First-principles data

- alpha-NbO₂ (space group No. 88): DFT (PBEsol) ε(0) 51.6; vs lab value: static permittivity = 28 (low-temperature phase (distorted rutile), in the basal plane, 298 K, IR reflectance oscillator fit)
- ClInS₄Sb₂ (space group No. 12): r2SCAN+D3 ΔH_f -0.62 eV atom⁻¹